Al_Zr–V_O pair at the 180° domain wall lying in the (010) plane of the polar o-phase (Pca2₁) of ZrO$_{2}$, wall without tetragonal-mode reversal or polar-layer shift, moving with O kept inside its metal tetrahedron, one q = +1 complex per 54 Å² of wall, located at (0, 0, 0) and (0.25, -0.25, -0.25) in the non-polar parent cell, 3-fold O site by r²SCAN+rVV10 (remark: not checked against measurements; the wall slides freely from some places; uncorrected for its images' field, which can attract the wall) => overall barrier to wall passage through the defect, lower-barrier direction 0.345 eV, overall DW propagation barrier across the defect site (harder direction) 0.512 eV
La_Hf–V_O pair at the 180° domain wall lying in the (110) plane of the polar o-phase (Pca2₁) of Hf$_{0.5}$Zr$_{0.5}$O$_{2}$, in-register polar layers, opposite tetragonal pattern on each side, c-axis alternating cation layers, defect charge +1, non-polar parent-cell positions (0, 0, 0) and (0.25, -0.25, -0.25), 3-fold-coordinated O site, 1 defect/74 Å² of wall, O traversing the cation plane during wall motion by PBEsol on r²SCAN+rVV10 geometries (remark: not checked against measurements; the defect changes its form as the wall passes; a layer can be half reversed, so the wall's places are only nominal; the wall slides freely from some places; depends on the cell's width; uncorrected for its images' field, which can attract the wall) => overall barrier to wall passage through the defect, lower-barrier direction 0.975 eV, overall DW propagation barrier across the defect site (harder direction) 1.374 eV
strontium substituted for hafnium at the head-to-tail 90° domain wall on the (011) plane of HfO$_{2}$ (space group Pca2_1), twin wall (a,b,c) → (a,c,b), defect of charge -2 at fractional coordinates (0, 0, 0) of the nonpolar parent phase, one per 74 Å² of wall, no oxygen leaves its cation tetrahedron as the wall moves by r²SCAN+rVV10 (remark: not checked against measurements; the periodic cell distorts the wall's potential step; the wall slides freely from some places; uncorrected for its images' field, which can attract the wall) => overall barrier to wall passage through the defect, lower-barrier direction 0.453 eV, overall DW propagation barrier across the defect site (harder direction) 0.649 eV